Simulation summary

We ran r2SCAN with HSE06 band edges on the point defect Mg_Li in Li3HoSb2 (space group P-3m1, No. 164) (site 2d at 1/3 2/3 0.15) (remark: 4f levels left out) and found that its (+/0) level relative to the valence band maximum is 0.13 eV and its (+/0) level's depth below the conduction band minimum is 0.01 eV.

We ran HSE06 on the point defect C_O in ZnGaON (space group Pca21, No. 29) and found that its (0/-) level relative to the valence band maximum is 1.72 eV, its (0/-) level's depth below the conduction band minimum is 0.96 eV, its (-/2-) level relative to the valence band maximum is 2.56 eV and its (-/2-) level's depth below the conduction band minimum is 0.12 eV.

When the point defect Zn_i in MgZn4S5 (space group P3m1, No. 156) is calculated with HSE06 (remark: further charges may be stable), the (2+/+) level relative to the valence band maximum is 2.08 eV, the (2+/+) level's depth below the conduction band minimum is 1.37 eV, the (+/0) level relative to the valence band maximum is 2.14 eV and the (+/0) level's depth below the conduction band minimum is 1.31 eV.

We ran HSE06 on the point defect V_H in C15H10CdO6 (space group P2/c, No. 13) (site 4g at 0.47 0.07 0.1) and found that its (+/0) level relative to the valence band maximum is 0.18 eV and its (+/0) level's depth below the conduction band minimum is 3.13 eV.

When the point defect In_i in Ba3In2P4 (space group C2/c, No. 15) is calculated with r2SCAN+rVV10 with HSE06 band edges (remark: further charges may be stable), the (3+/+) level relative to the valence band maximum is 0.66 eV, the (3+/+) level's depth below the conduction band minimum is 1.16 eV, the (+/0) level relative to the valence band maximum is 1.40 eV, the (+/0) level's depth below the conduction band minimum is 0.42 eV, the (0/-) level relative to the valence band maximum is 1.59 eV and the (0/-) level's depth below the conduction band minimum is 0.23 eV.

When C on O's site next to C on O's site in alpha-Al2O3 (space group R-3c) is calculated with HSE06 (remark: C_O–C_O(+4) may not be converged; the host may rearrange around C_O–C_O(+4); a level of C_O–C_O may be missing), the (4+/2+) level relative to the valence band maximum is 1.57 eV and the (4+/2+) level's depth below the conduction band minimum is 6.54 eV.

We ran HSE06 on Zr_Al-Zr_Al in AlN and found that its (-/2-) level relative to the valence band maximum is 5.49 eV and its (-/2-) level's depth below the conduction band minimum is 0.10 eV.

We ran HSE06 on the point defect H_i in Ca3Al2O6 (space group I4/mmm, No. 139) and found that its (+/-) level relative to the valence band maximum is 1.73 eV and its (+/-) level's depth below the conduction band minimum is 2.48 eV.

We ran DD-RSH-CAM on O vacancy in La2Si2O7 (space group C2/m) (site 2c at 0 0 0.5) (remark: further charges may be stable) and found that its (2+/0) level relative to the valence band maximum is 5.94 eV and its (2+/0) level's depth below the conduction band minimum is 2.20 eV.

When the point defect Ge_Zr in ZrGe2O6 (space group C2/c, No. 15) is calculated with DD-RSH-CAM, the (2+/+) level relative to the valence band maximum is 1.46 eV, the (2+/+) level's depth below the conduction band minimum is 6.73 eV, the (+/0) level relative to the valence band maximum is 2.31 eV, the (+/0) level's depth below the conduction band minimum is 5.89 eV, the (0/2-) level relative to the valence band maximum is 6.47 eV and the (0/2-) level's depth below the conduction band minimum is 1.73 eV.

When Pm on Ba's site in scheelite-type BaMoO4 (space group I41/a) is calculated with r2SCAN with HSE06 band edges (remark: further charges may be stable; 4f levels left out), the (+/0) level relative to the valence band maximum is 4.28 eV and the (+/0) level's depth below the conduction band minimum is 1.30 eV.

We ran r2SCAN with HSE06 band edges on the point defect Zr_Sr in SrZr4(PO4)6 (space group R-3, No. 148) and found that its (2+/+) level relative to the valence band maximum is 3.47 eV, its (2+/+) level's depth below the conduction band minimum is 2.94 eV, its (+/0) level relative to the valence band maximum is 4.28 eV, its (+/0) level's depth below the conduction band minimum is 2.13 eV, its (0/-) level relative to the valence band maximum is 5.87 eV and its (0/-) level's depth below the conduction band minimum is 0.54 eV.

We ran DD-RSH-CAM on the point defect Sb_i in Bi3SbO7 (space group P-1, No. 2) and found that its (3+/+) level relative to the valence band maximum is 3.03 eV and its (3+/+) level's depth below the conduction band minimum is 1.15 eV.

We ran r2SCAN+rVV10 with HSE06 band edges on the point defect V_O in O1-NiO2 and found that its (0/-) level relative to the valence band maximum is 1.77 eV and its (0/-) level's depth below the conduction band minimum is 0.71 eV.

We ran r2SCAN with HSE06 band edges on the point defect In_Cd in K3Cd2SbO6 (space group C2/m, No. 12) (remark: further charges may be stable) and found that its (+/0) level relative to the valence band maximum is 3.28 eV and its (+/0) level's depth below the conduction band minimum is 0.05 eV.

We ran HSE06 on the point defect F_O in BaHf(BO3)2 (space group R-3c, No. 167) (remark: further charges may be stable) and found that its (+/-) level relative to the valence band maximum is 4.89 eV and its (+/-) level's depth below the conduction band minimum is 1.70 eV.